Computed values

interstitial N at the asymmetric 52.2° grain boundary (3 -4 0)/(2 -11 10) (Σ75) in fcc Cu (site ranked 47 of 90 from the most stable by a learned potential, 1.04 solute atoms per nm²) was studied in r²SCAN + Landauer transport (remark: this method missed its lab check on pure metals' clean boundaries; may depend on the cell's size), where its specific resistance added to the clean boundary's equals 0.12 fΩ m², its specific resistance equals 0.316 fΩ m², its mean electron reflection probability equals 26.9 % and its Landauer conductance per area equals 0.8532 ×10¹⁵ S/m².

Within PBEsol + Landauer transport, Si at the Σ13 (510) symmetric tilt boundary with a [001] tilt axis in bcc molybdenum (solute in interstitial positions, 3.95 per nm² of boundary area) (remark: the same calculation in r2SCAN missed its lab check on pure metals' clean boundaries; may not be converged) is found to have a specific resistance added to the clean boundary's of 0.285 fΩ m², a specific resistance of 0.844 fΩ m², a mean electron reflection probability of 51.8 % and a Landauer conductance per area of 0.6133 ×10¹⁵ S/m².

a symmetric Σ5 [001] tilt grain boundary on the (310) plane of CsCl-type RuAl containing Ti in place of Ru (solute coverage 1.18 atoms/nm²) was studied in LAK + Landauer transport (remark: the same calculation in r2SCAN missed its lab check on pure metals' clean boundaries; may not be converged), where its specific resistance added to the clean boundary's equals 0.010 fΩ m², its specific resistance equals 2.58 fΩ m², its mean electron reflection probability equals 77.0 % and its Landauer conductance per area equals 0.2986 ×10¹⁵ S/m².

Within LAK + Landauer transport, Sc at the (10-12)[1-210] symmetric tilt grain boundary in hcp Ru (substituting for Ru, 2.92 solute atoms per nm²) (remark: the same calculation in r2SCAN missed its lab check on pure metals' clean boundaries; may not be converged) is found to have a specific resistance added to the clean boundary's of 0.038 fΩ m², a specific resistance of 0.588 fΩ m², a mean electron reflection probability of 50.6 % and a Landauer conductance per area of 0.8615 ×10¹⁵ S/m².

Within PBEsol + Landauer transport, Co substituting for Al at the (211) twin boundary in θ-CuAl2 (1.36 solute atoms per nm²) (remark: the same calculation in r2SCAN missed its lab check on pure metals' clean boundaries; may include another fault beside the boundary; what a magnetic solute adds depends strongly on the functional; the functionals differ on the solute's moment; may not be converged; its magnetic state is unsure) is found to have a specific resistance added to the clean boundary's of 0.179 fΩ m², a specific resistance of 1.05 fΩ m², a mean electron reflection probability of 50.8 % and a Landauer conductance per area of 0.4857 ×10¹⁵ S/m².

Within r²SCAN + Landauer transport, S solute at the fcc Ir Σ3 (112)[1$\bar{1}$0] STGB (dopant on Ir site, 2.76 dopant atoms/nm²) (remark: this method missed its lab check on pure metals' clean boundaries; may not be converged) is found to have a specific resistance added to the clean boundary's of 0.119 fΩ m², a specific resistance of 0.694 fΩ m², a mean electron reflection probability of 58.1 % and a Landauer conductance per area of 0.8376 ×10¹⁵ S/m².

Within LAK + Landauer transport, the interstitially C-doped Σ5 (310)[001] symmetric tilt GB in CsCl-type NiAl (solute coverage 3.86 atoms/nm²) (remark: the same calculation in r2SCAN missed its lab check on pure metals' clean boundaries) is found to have a specific resistance added to the clean boundary's of 0.318 fΩ m², a specific resistance of 0.912 fΩ m², a mean electron reflection probability of 47.6 % and a Landauer conductance per area of 0.5223 ×10¹⁵ S/m².

Within r²SCAN + Landauer transport, the Mn impurity in a Σ7 [$\bar{1}$11](321) symmetric tilt boundary of FCC Rh (dopant on Rh site, 3.7 dopant atoms/nm²) (remark: this method missed its lab check on pure metals' clean boundaries; what a magnetic solute adds depends strongly on the functional; may not be converged) is found to have a specific resistance added to the clean boundary's of 0.136 fΩ m², a specific resistance of 0.640 fΩ m², a mean electron reflection probability of 59.7 % and a Landauer conductance per area of 0.9327 ×10¹⁵ S/m².

Si substituting for Ti at the (101) twin boundary in C54 TiSi$_2$ (2.49 solute atoms per square nanometre, a-axis shortest, c-axis longest) was studied in r²SCAN + Landauer transport (remark: this method missed its lab check on pure metals' clean boundaries; may not be converged), where its specific resistance added to the clean boundary's equals 0.348 fΩ m², its specific resistance equals 1.33 fΩ m², its mean electron reflection probability equals 46.1 % and its Landauer conductance per area equals 0.3468 ×10¹⁵ S/m².

substitutional Ag on Sc sites at the Σ5 (210)[001] STGB in L1₂ Al$_3$Sc (solute coverage 2.68 atoms/nm²) was studied in LAK + Landauer transport (remark: the same calculation in r2SCAN missed its lab check on pure metals' clean boundaries; may not be converged), where its specific resistance added to the clean boundary's equals 0.78 fΩ m², its specific resistance equals 2.34 fΩ m², its mean electron reflection probability equals 57.3 % and its Landauer conductance per area equals 0.2450 ×10¹⁵ S/m².

Within PBEsol+SOC + Landauer transport, Al substituting for Ir at the asymmetric 52.2° grain boundary (3 -4 0)/(2 -11 10) (Σ75) in CsCl-type IrAl (lowest arrangement found, 1.49 antisite atoms per nm²) (remark: the same calculation in r2SCAN missed its lab check on pure metals' clean boundaries; includes any change in the boundary's own structure; may not be converged) is found to have a specific resistance added to the clean boundary's of -1 fΩ m².

Within PBEsol + Landauer transport, Cl substituting for Si at the Σ9 (221)[1-10] symmetric tilt grain boundary in fluorite CoSi2 (solute coverage 0.79 atoms/nm²) (remark: the same calculation in r2SCAN missed its lab check on pure metals' clean boundaries; may not be converged) is found to have a specific resistance added to the clean boundary's of -0.030 fΩ m², a specific resistance of 1.86 fΩ m², a mean electron reflection probability of 60.4 % and a Landauer conductance per area of 0.3247 ×10¹⁵ S/m².